First-principles data

crystal & theory & remark & thermochemical threshold energy at 0 K [eV] \\
\hline
process RuCl(g) + e⁻ → Ru⁺(g) + Cl(g) + 2e⁻ & B2GP-PLYP-D3(BJ)//ωB97X-D3(BJ) & not checked against measurements; an atom's spin-orbit lowering may be too small & 10.82 \\
gas-phase dissociative ionization e⁻ + VMe2 → VMe + CH3⁺ + 2 e⁻ & ωB97M-V//ωB97X-D3(BJ) & not checked against measurements & 12.20 \\